Simulation summary

CGe7 (P-43m, no. 215) was studied in r²SCAN, where its aggregate compressional wave velocity VP equals 5.484 km/s, its transverse acoustic velocity vT in polycrystalline form equals 3.299 km/s and its elastic-constant Debye temperature TD equals 401.6 K.

CoFe3Mn (Cmmm, no. 65) was studied in GGA-PBEsol, where its aggregate compressional wave velocity VP equals 6.590 km/s, its transverse acoustic velocity vT in polycrystalline form equals 3.534 km/s and its elastic-constant Debye temperature TD equals 530.8 K.

Within GGA-PBEsol, Ge3Pt4SiTa4 (Cm, no. 8) is found to have an aggregate compressional wave velocity VP of 4.509 km/s, a transverse acoustic velocity vT in polycrystalline form of 2.289 km/s and an elastic-constant Debye temperature TD of 304.9 K.

Within GGA-PBEsol, Al5Fe6Mn (Cmmm, no. 65) is found to have an aggregate compressional wave velocity VP of 7.420 km/s, a transverse acoustic velocity vT in polycrystalline form of 4.302 km/s and an elastic-constant Debye temperature TD of 633.7 K.

SSeTe2Zn4 (Cm, no. 8) was studied in GGA-PBEsol, where its aggregate compressional wave velocity VP equals 4.168 km/s, its transverse acoustic velocity vT in polycrystalline form equals 2.205 km/s and its elastic-constant Debye temperature TD equals 253.6 K.

Pt16BiSb (C2/m) was studied in GGA-PBEsol, where its aggregate compressional wave velocity VP equals 3.932 km/s, its transverse acoustic velocity vT in polycrystalline form equals 1.570 km/s and its elastic-constant Debye temperature TD equals 211.2 K.

Co8Ge4Li3Zn (I4/mmm, no. 139) was studied in GGA-PBEsol, where its aggregate compressional wave velocity VP equals 5.642 km/s, its transverse acoustic velocity vT in polycrystalline form equals 3.283 km/s and its elastic-constant Debye temperature TD equals 486.3 K.

Within GGA-PBEsol, N6Nb3Ta5 (C2/m, no. 12) is found to have an aggregate compressional wave velocity VP of 6.396 km/s, a transverse acoustic velocity vT in polycrystalline form of 3.477 km/s and an elastic-constant Debye temperature TD of 509.9 K.

PdSnS (P213) was studied in PET-OMAD-S (machine-learned potential), where its aggregate compressional wave velocity VP equals 4.594 km/s, its transverse acoustic velocity vT in polycrystalline form equals 2.296 km/s and its elastic-constant Debye temperature TD equals 287.6 K.

Co4GaSe8 (F-43m) was studied in PET-OMat-S (machine-learned potential), where its aggregate compressional wave velocity VP equals 4.070 km/s, its transverse acoustic velocity vT in polycrystalline form equals 2.198 km/s and its elastic-constant Debye temperature TD equals 268.3 K.

Within GGA-PBEsol, Al5P2AsSb2 (Imm2) is found to have an aggregate compressional wave velocity VP of 5.738 km/s, a transverse acoustic velocity vT in polycrystalline form of 3.211 km/s and an elastic-constant Debye temperature TD of 368.5 K.

Within SevenNet-0 (machine-learned potential), In6Al3GaP10 (C2) is found to have an aggregate compressional wave velocity VP of 5.113 km/s, a transverse acoustic velocity vT in polycrystalline form of 2.706 km/s and an elastic-constant Debye temperature TD of 312.4 K.